| Crystal | Symmetry | Case | Functional | Remark | Result |
|---|---|---|---|---|---|
| CpRu(CO)2Me/O<sub>2</sub>/H<sub>2</sub> thermal ALD process for Ru on Ru(0001) | - | doses: 10 Pa for 2 s then 100 Pa for 10 s then 100 Pa for 10 s, with 5 s purges | a mean-field microkinetic model on r2SCAN+rVV10//rev-vdW-DF2 (worse than guessing on published processes) | this model missed its lab check; the model has no sink for the precursor's carbon, so any that stays limits growth; self-limited growth | net growth per cycle of ruthenium at a deposition temperature of 300 °C 3.2 atoms/nm²; net growth per cycle of ruthenium at a deposition temperature of 400 °C 3.2 atoms/nm² |
| the gas-phase reaction TeCl(OiPr) → TeCl + OiPr | - | - | CCSD(T)//PBE0-D3(BJ) | not checked against measurements; spin-orbit coupling is treated only roughly | ΔH<sub>diss</sub>(298 K) of the bond 233.5 kJ mol⁻¹ |
| polar orthorhombic (Pca21) Hf0.5Zr0.5O2 with Ba on 3.12% of the cation sites and compensating vacancies on 1.56% of the O sites | - | (001) film at +3% biaxial strain, one quasi-random Zr16Hf15BaO63 cell | r2SCAN+rVV10 | - | CN_eff(Ba) 7.1; average bond distance of Ba to its bonded neighbors 2.629 Å; CN_eff(Hf) 6.2; average bond distance of Hf to its bonded neighbors 2.132 Å; CN_eff(Zr) 6.3; average bond distance of Zr to its bonded neighbors 2.152 Å |
| TiBr<sub>4</sub> on the Si-terminated (021) facet of TiSi<sub>2</sub> in the C49 structure (axis convention a < c < b) | - | - | rev-vdW-DF2 | some starts fell apart, so it may be short-lived | ZPE change on adsorption 0.01 eV; adsorbate net charge from Bader charge analysis -0.14 e; work function change upon adsorption at one adsorbate per 1.36 nm² 0.12 eV; highest harmonic wavenumber of the adsorbate 371 cm-1 |
| a free-standing (100) film of 6 cation layers cut from polar orthorhombic (Pca21) HfO2 | - | polar axis c, with 3 H2O taken up on each face per 25 Å² cell | r2SCAN+rVV10 | not checked against measurements; some molecules are loosely bound and turn easily; sensitive to the arrangement of H | effective coordination number in cation layer 1, counted from the surface with the higher vacuum level 6.8; effective coordination number in cation layer 2, counted from the surface with the higher vacuum level 6.8; effective coordination number in cation layer 3, counted from the surface with the higher vacuum level 6.8; effective coordination number in cation layer 4, counted from the surface with the higher vacuum level 6.8; effective coordination number in cation layer 5, counted from the surface with the higher vacuum level 6.8; effective coordination number in cation layer 6, counted from the surface with the higher vacuum level 6.8 |
| polar orthorhombic Hf<sub>0.5</sub>Zr<sub>0.5</sub>O<sub>2</sub> (space group Pca2_1) with 3.12% of the cations replaced by Sc and 3.12% by Ta | - | stress-free, one quasi-random Hf15Zr15ScTaO64 cell, uniform polarization reversal with oxygen crossing the cation planes, through Pbcm | DFT-LDA | not checked against measurements | ΔE<sub>sw</sub> (switching barrier) 147.8 meV per formula unit; energy of the switched state referenced to the as-built state, dopants staying on the same sites 0.2 meV per formula unit; P<sub>sp</sub> (half the switching charge along c) 67.0 μC/cm² |
| a-In–Ga–Zn–O with cation ratio In:Ga:Zn = 10:1:1 | - | In atom (bonded to 6 O; 3.84 Å from the defect) at an O vacancy holding one H (charge -1; as H on metal; the missing O was bonded to 3 In; nearest metals Ga at 1.6 Å, In at 2.1 Å, In at 2.1 Å, In at 2.2 Å and In at 3.9 Å) | LAK on r2SCAN geometries | such values missed their lab check, which had only other elements; a learned potential made the glass; it may ionize in a larger cell; metals trap two of the electrons, and in HSE06 such forms are almost never as stable as charge +1 | nuclear quadrupole interaction constant C_Q(¹¹⁵In) 172 MHz |
| SiHCl<sub>3</sub> adsorbate on a bare m-ZrO<sub>2</sub>(-111) slab | - | coverage 0.75 per nm², reacted: split into SiHCl2 (on O and Zr) and Cl (on Zr), 1 Si-Cl bond opened | RPBE-D3//r2SCAN+rVV10 | not checked against measurements; other products may be lower | adsorption energy with surface reaction, referenced to the gas-phase molecule (exothermic negative) -2.11 eV |
| vacancy left by removing one Si atom from the Si/Zr-terminated (001) surface of CrB-type ZrSi | - | ideal cut | r2SCAN + transition-state theory with r2SCAN vibrations | this method missed its lab check on pure metals' adatoms; may depend on the cell's size; uses lower magnetic states in which it wasn't relaxed; this ideal face wouldn't be stable in equilibrium | log10[D<sub>d</sub> (cm²/s)] along [100] at T = 300 °C -11.9; log₁₀ δD (surface mass transport, cm³/s, 100 °C, along [100], stoichiometric) -48.0; log₁₀ δD (surface mass transport, cm³/s, 300 °C, along [100], stoichiometric) -34.5; log₁₀ δD (surface mass transport, cm³/s, 400 °C, along [100], stoichiometric) -30.7 |
| wurtzite AlN(0001) thin-film capacitor with its top and bottom Cu(111) electrodes shorted together | - | 8 cation planes thick, fcc Cu strained to fit the film, abrupt single-domain model, at the interface that the polarization points toward | r2SCAN+rVV10 | not checked against measurements | d<sub>int</sub> (last cation plane of the film to first plane of the electrode) 2.33 Å; buckling Δz of the first electrode plane 0.19 Å; areal charge density σ of the nearer electrode half from Bader analysis -5.14 e/nm²; ⟨q<sub>Bader</sub>⟩ of the film's outermost N atoms -2.40 e; z(outermost N) − z(outermost cations) in the film (z pointing outward) -0.61 Å |
| bare Mo(110) | - | MoCl5 adsorbed on a full inhibitor layer of 2,2,6,6-tetramethyl-3,5-heptanedione (enol) (bound by Hthd → C11H19O2* + ½ H2; 1.3 per nm²), less one molecule per cell,, 1.54 nm² cell | optB88-vdW//r2SCAN+rVV10 | not checked against measurements; its electronic state is in doubt | molecular adsorption energy, E(surface + molecule) − E(surface) − E(molecule) -6.72 eV |
| gas-phase ion-pair formation e⁻ + GaCl2(NEtMe) → GaCl(NEtMe)⁺ + Cl⁻ + e⁻ | - | - | PBE0-D3(BJ)//ωB97X-D3(BJ) | not checked against measurements | thermochemical reaction threshold ΔE(0 K) 7.69 eV |
| Al<sub>2</sub>La | Fd-3m, No. 227 | single Al self-diffusion hop by the vacancy mechanism, 2.88 Å jump with fractional vector 0, 0.25, 0.25 | LAK + a wind-force scattering model | the same calculation in r2SCAN missed its lab check; its sign is often wrong in transition metals | K (= Z*<sub>w</sub>·ρ, j ∥ jump direction, negative along the electron flow) -173 uOhm cm |
| amorphous In-Ga-Zn oxide (In:Ga:Zn = 4:2:3) | - | O atom (bonded to 3 In and 1 Zn; 3.32 Å from the defect) at interstitial H (charge -1; as H on metal; nearest metals Zn at 1.6 Å, In at 2.1 Å, In at 2.9 Å, In at 3.0 Å and In at 3.1 Å) | LAK on r2SCAN geometries | such values missed their lab check; a learned potential made the glass; usually not the lowest form at this charge | ¹⁷O quadrupolar coupling constant C_Q 2.15 MHz |
| W(110) (clean surface) | - | C atom (in C8H10O2Ru; bonded to 2 H, C and Ru; one of 2 alike) of reacted tricarbonyl(2,3-dimethylbutadiene)ruthenium (split into C8H10O2Ru (on W) and CO (on W)), coverage 0.88 per nm² | PBEsol ΔSCF on r2SCAN+rVV10 geometries | its lab check passed, but had no case like this; other products may be lower; a charge-transfer final state, so the main line may lie higher | C 1s XPS peak position on a Fermi-referenced binding-energy scale calibrated with one measured line 283.84 eV |
| polar orthorhombic ZrO<sub>2</sub> (space group Pca2_1) with 12.5% of the cations replaced by In and 12.5% by Nb | - | stress-free, one quasi-random Zr24In4Nb4O64 cell, uniform polarization reversal with oxygen crossing the cation planes, through Pbcm | GGA-PBEsol | the same calculation in r2SCAN+rVV10 missed its lab check; real films switch at far lower fields | intrinsic switching field from the maximum slope of the energy path, forward 15.0 MV/cm; intrinsic switching field from the maximum slope of the energy path, backward 13.4 MV/cm |